Formula	Space group	System	Method	Result
monoclinic ZrO2	No. 14	N incorporated on the O sublattice adjacent to Y incorporated on the Zr sublattice, S = 1/2 center of charge +1 and roughly C1 symmetry, on the O site coordinated by 3 Zr at 2.09 Å on average	PBEsol on HSE06 geometries	net spin on all the N atoms 0.70 electrons; net spin on all the O atoms 0.28 electrons; net spin on all the Y atoms 0.00 electrons; net spin on all the Zr atoms 0.02 electrons
ZrSiO4	No. 141	N incorporated on the O sublattice adjacent to Y incorporated on the Zr sublattice, net charge 0, S = 1 spin state, roughly Cs-symmetric	PBEsol on HSE06 geometries	net spin on all the N atoms 1.52 electrons; net spin on all the O atoms 0.48 electrons; net spin on all the Si atoms 0.00 electrons; net spin on all the Y atoms 0.01 electrons; net spin on all the Zr atoms -0.01 electrons